hexagonal Ta3V3Si2Ge [P-6, no. 174] was studied in DFT (r2SCAN), where its density of states within about 0.4 eV of the Fermi energy equals 0.405 states/eV per atom, its near-EF spin polarization equals -20.59 %, its Voigt–Reuss–Hill shear modulus equals 119.5 GPa, its Hill-averaged Young's modulus equals 299.6 GPa, its maximum atom-resolved spin moment equals 1.263 μ_B and its energy of mixing ΔE_mix (reference states: TaVGe and TaVSi, both in space group P-62m) equals -9.771 meV atom⁻¹. A (10-10)-oriented surface of 2H delafossite AgAlO2 (7.5 Å slab) was studied in DFT (PBEsol), where its surface energy γ equals 1.01 J m-2.